{"formula": "fluorinated wurtzite ZnO(10-10), with 11.9 F per nm²", "case": "surface Zn atom (bonded to 2 F and O, and to Cl of the adsorbate; 1.2 Å below the adsorbate-free surface's top heavy atom) beside reacted TaCl5 (split into Cl4Ta (on F, O and Zn) and Cl (on Zn)), coverage 0.75 per nm²", "xc": "r²SCAN+rVV10", "remark": "the surface is metastable, as it has a lower form; other products may be lower", "shortest bond length Zn-F [Å]": 1.90, "longest bond length Zn-F [Å]": 1.94, "bond length Zn-O [Å]": 1.93, "bond length Zn-Cl (to the adsorbate) [Å]": 2.35}
{"formula": "the gas-phase protolysis ReCl5 + HCOOH → Re(HCOO)Cl4 + HCl", "xc": "ωB97M-V//ωB97X-D3(BJ)", "remark": "this method missed its lab check on transition metals' reaction enthalpies; strong spin-orbit coupling is left out", "reaction enthalpy at 298 K [kJ/mol]": -6.4, "Gibbs energy of reaction at 100 °C and 1 bar [kJ/mol]": 3.4, "Gibbs energy of reaction at 200 °C and 1 bar [kJ/mol]": 5.9, "Gibbs energy of reaction at 300 °C and 1 bar [kJ/mol]": 8.3, "Gibbs energy of reaction at 400 °C and 1 bar [kJ/mol]": 10.6}
{"formula": "magnesium and niobium co-doped HfO2, antipolar orthorhombic phase (Pbca), at 3.12% and 6.25% of cation sites, respectively", "case": "fully relaxed, single Hf29Nb2MgO64 SQS", "xc": "PBEsol", "remark": "not checked against measurements", "energy relative to the polar Pca21 phase [meV per formula unit]": -15.8}
{"formula": "reaction Ru(MeCp)2* → Ru(MeCp)* + (MeCp)* on Ru(0001) precovered with 10.1 H per nm²", "case": "simulation cell of 1.59 nm² in the surface plane", "xc": "optB88-vdW//rev-vdW-DF2", "remark": "the same calculation in rev-vdW-DF2 missed its lab check on clean surfaces' barriers; the search may have missed a lower arrangement of the layer; DFT didn't follow the whole path", "activation barrier from the adsorbed reactant [eV]": 1.47, "energy of the transition state relative to the gas-phase reactant [eV]": 0.36}
{"formula": "SiCl3N(C(CH3)(NCH(CH3)2))(CH(CH3)2) adsorbed on Ni/Si-terminated NiSi(010) (axes b < a < c)", "xc": "rev-vdW-DF2", "remark": "this method missed its lab check on binding energies; a lower, chelated state may have been missed", "harmonic free energy of adsorption at 10 Pa (200 °C) [eV]": 0.23, "harmonic free energy of adsorption at 10 Pa (300 °C) [eV]": 0.56, "harmonic free energy of adsorption at 10 Pa (400 °C) [eV]": 0.88}
{"formula": "gaseous MoCp2F", "case": "name: bis(cyclopentadienyl)fluoromolybdenum", "xc": "binary-encounter-Bethe (BEB) theory on G0W0 levels//ωB97X-D3(BJ)", "remark": "not checked against measurements", "total electron-impact ionization cross section at 50 eV [Å²]": 30.4, "total electron-impact ionization cross section at 70 eV [Å²]": 32.0, "total electron-impact ionization cross section at 100 eV [Å²]": 31.1, "total electron-impact ionization cross section at 200 eV [Å²]": 24.7, "total electron-impact ionization cross section at 500 eV [Å²]": 14.6, "total electron-impact ionization cross section at 1000 eV [Å²]": 8.84}
{"formula": "hexagonal SiC", "sg": "P63mc", "case": "V substituting for Si at an a-type threading edge dislocation (TED), 4H polytype, b = 1/3⟨11-20⟩, line direction [0001], slip plane (1-100), lowest-energy core found, defect spacing 10.1 Å along the line", "xc": "HSE06 on r²SCAN geometries", "remark": "not checked against measurements", "most stable charge state (at the core, Fermi level at mid-gap) [e]": -1, "most stable charge state (in the bulk, Fermi level at mid-gap) [e]": 0.00, "transition level above the bulk valence band (+1/0, at the core) [eV]": 1.06, "transition level above the bulk valence band (0/-1, at the core) [eV]": 1.44, "transition level above the bulk valence band (+1/0, in the bulk) [eV]": 1.05, "transition level above the bulk valence band (0/-1, in the bulk) [eV]": 1.95}
{"formula": "non-crystalline InGaZnO4 formed by cooling at 270 kelvin per picosecond", "case": "Zn atom (bonded to 4 O; 3.36 Å from the defect) at an O vacancy with one H 4.0 Å away (charge -1; as H on metal; the missing O was bonded to 2 In and 1 Ga; the metals nearest to the vacant site are Zn at 1.7 Å, In at 2.0 Å, In at 2.5 Å, Zn at 3.0 Å and Ga at 3.5 Å)", "xc": "HSE06 on r²SCAN geometries", "remark": "such values missed their lab check; a learned potential made the glass; it may ionize in a larger cell; metals trap two of the electrons, and in HSE06 such forms are almost never as stable as charge +1", "quadrupole coupling C_Q of ⁶⁷Zn [MHz]": 24.9}
{"formula": "amorphous mixed oxide of indium, gallium and zinc in the atomic proportions 2:1:1", "case": "O atom (bonded to 2 In, 1 Ga and 1 Zn at 1.97 to 2.23 Å), sample 8, generated by quenching, no defect introduced", "xc": "r²SCAN", "remark": "such values missed their lab check; a learned potential made the glass", "quadrupole coupling C_Q of ¹⁷O [MHz]": 1.65, "field-gradient asymmetry η": 0.47}
{"formula": "zinc-blende CdTe", "case": "Ti_Cd defect, total magnetization (μB): 1 for q = +1, 2 for q = 0", "xc": "r²SCAN + one-dimensional multiphonon theory with HSE06 coupling", "remark": "other routes probably dominate; such values missed their lab check badly, and real capture can be far faster", "direct multiphonon capture cross-section at 300 K (electron capture at charge +1) [cm²]": 1.1e-17}
{"formula": "Nb diffusion along the Σ3(112)[1-10] symmetric tilt GB in bcc Mo", "xc": "RPBE", "remark": "the same calculation in r2SCAN missed its lab check", "migration barrier of the pair of substitutional Nb and a vacancy on Mo sites (along [1-10]) [eV]": 1.36, "migration barrier of the pair of substitutional Nb and a vacancy on Mo sites (along [11-1]) [eV]": 1.24}
{"formula": "clean monoclinic HfO2(001) slab", "case": "surface Hf atom (bonded to 4 O, and to O of the adsorbate; 0.9 Å below the adsorbate-free surface's top heavy atom) beside reacted Si(OEt)4 (split into C6H15O3Si (on Hf and O) and C2H5O (on Hf)), coverage = 0.95/nm2", "xc": "r²SCAN on r²SCAN+rVV10 geometries", "remark": "the surface is metastable, as it has a lower form; other products may be lower", "Bader charge of Hf (ground state) [e]": 2.53, "Bader charge of Hf (with the core hole, counting its charge) [e]": 2.68}
{"formula": "gaseous MoI5", "case": "name: molybdenum pentaiodide", "xc": "binary-encounter-Bethe (BEB) theory on G0W0 levels//ωB97X-D3(BJ)", "remark": "not checked against measurements", "total electron-impact ionization cross section at 10 eV [Å²]": 1.52, "total electron-impact ionization cross section at 12 eV [Å²]": 5.20, "total electron-impact ionization cross section at 15 eV [Å²]": 12.2, "total electron-impact ionization cross section at 20 eV [Å²]": 20.7, "total electron-impact ionization cross section at 30 eV [Å²]": 30.0, "total electron-impact ionization cross section at 50 eV [Å²]": 34.5}
{"formula": "amorphous mixed oxide of indium, gallium and zinc in the atomic proportions 3:2:1", "case": "O atom (bonded to 2 In and 2 Ga; to 2 In and 1 Ga without the defect; 3.21 Å from the defect) at an O vacancy (charge 0; the missing O was bonded to 2 In and 1 Ga; nearest metals In at 1.7 Å, In at 1.9 Å, Ga at 2.6 Å, Ga at 3.1 Å and Ga at 3.4 Å)", "xc": "LAK on r²SCAN geometries", "remark": "such values missed their lab check; a learned potential made the glass", "quadrupole coupling C_Q of ¹⁷O [MHz]": -2.75}
{"formula": "GaN(0001), with three Cl for every four top Ga atoms", "case": "top Ga atom (originally bonded to 3 N and 2 Cl) carrying 2 OiPr (the surface has 2 Cl fewer), 1.05 nm² cell", "xc": "r²SCAN+rVV10", "remark": "a state may be metastable; the polar slab has an unscreened field", "Bader charge of the Ga atom [e]": 1.76, "total Bader charge of the ligands [e]": -1.27, "outward displacement of the Ga atom [Å]": 0.10, "length of the Ga atom's shortest bond to the surface [Å]": 1.94, "number of the Ga atom's remaining bonds to the surface": 3}
{"formula": "non-crystalline In-Ga oxide of metal composition In:Ga = 1:5", "case": "O atom (bonded to 3 Ga at 1.90 to 1.92 Å), sample 5, generated by quenching, no defect introduced", "xc": "r²SCAN", "remark": "such values missed their lab check; a learned potential made the glass", "quadrupole coupling C_Q of ¹⁷O [MHz]": 5.26, "field-gradient asymmetry η": 0.36}